First-principles data

| formula | case | method | remark | log10 of the rate constant of molecular desorption in s⁻¹ (150 °C) | log10 of the rate constant of molecular desorption in s⁻¹ (250 °C) |
|---|---|---|---|---|---|
| dimerized Si(100)-(2×1) surface saturated with one H atom per dimer atom | trichloro(cyclopentadienyl)hafnium adsorbed, supercell area of 1.18 nm² | transition-state theory on optB88-vdW//r2SCAN+rVV10 | not checked against measurements | 11.3 | 12.5 |